Computed values

GGA-PBE predicts that TiNbN2 in Fd-3m has an average volume per atom of 10.2 A^3/atom. EAM (force field) predicts that Ni2PtFe in P2/m (biaxially strained by +0.75% in the (010) plane) has an average volume per atom of 11.8 A^3/atom. r²SCAN gives Li5F3Cl2 in R-3m an average volume per atom of 11.2 A^3/atom. MACE-MPA-0 (machine-learned potential) gives MnSiCO in Cm (biaxially strained by -1.5% in the (001) plane) an average volume per atom of 11.7 A^3/atom.